NaPb3SnV3O12 (No. 147), (0001) face; r2SCAN; E_vac − E_VBM 6.25 eV
CaCoAlO4 (No. 62), (100) face, no spin; r2SCAN; E_vac − E_VBM 1.83 eV
Rh4GeO8 (F-43m), (100) surface; r2SCAN; E_vac − E_VBM 4.69 eV
NbS2Cl2 (No. 12), (001) face; r²SCAN+D4; E_vac − E_VBM 5.83 eV
BeMoN2 (No. 186), (10-10) face; r2SCAN; E_vac − E_VBM 3.91 eV
K2MgGe (No. 63), (100) face; r2SCAN; E_vac − E_VBM 2.15 eV
MgGa2I8 (C2/m), (110) surface; r²SCAN+rVV10; E_vac − E_VBM 6.62 eV
LaReO4(CO3) (No. 4), (100) face; r²SCAN+rVV10; E_vac − E_VBM 8.37 eV
Li4Cu2Zn7Al4Se16 (No. 121), (110) face; r2SCAN; E_vac − E_VBM 5.22 eV
Lu2Hf2O7 (No. 12), (111) face; r2SCAN; E_vac − E_VBM 6.35 eV
tetragonal CsN3, (112) face; r²SCAN+rVV10; E_vac − E_VBM 4.61 eV
Sr2CdWO6 (No. 14), (010) face; r²SCAN+rVV10; E_vac − E_VBM 6.18 eV
KAlGeO4 (P21), (001) surface; r2SCAN; E_vac − E_VBM 5.49 eV
Ga2S3 (No. 20), (310) face; r2SCAN; E_vac − E_VBM 6.55 eV
Na3AuO2 (No. 136), (001) face; r2SCAN; E_vac − E_VBM 3.71 eV
ZnGa2SnN4 (Pmn21), (110) surface; r²SCAN+rVV10; E_vac − E_VBM 5.96 eV
NaTa(BO3)2 (R-3), (0001) surface; r2SCAN; E_vac − E_VBM 5.84 eV
Sr3Hf2O7 (Cmc21), (100) surface; r2SCAN; E_vac − E_VBM 4.33 eV
K2PtTe3 (No. 12), (10-1) face; r²SCAN+rVV10; E_vac − E_VBM 3.82 eV
Ba2BiAlSeS4 (No. 62), (011) face; r²SCAN+rVV10; E_vac − E_VBM 5.04 eV
NaLiCuP (No. 31), (100) face; r2SCAN; E_vac − E_VBM 3.07 eV
Gd3NTe3 (P21/c), (11-1) surface; r²SCAN+rVV10; E_vac − E_VBM 5.09 eV
AlRhO3 (No. 148), (01-12) face; r2SCAN; E_vac − E_VBM 5.31 eV
La3NTe3 (No. 62), (100) face; r2SCAN; E_vac − E_VBM 5.09 eV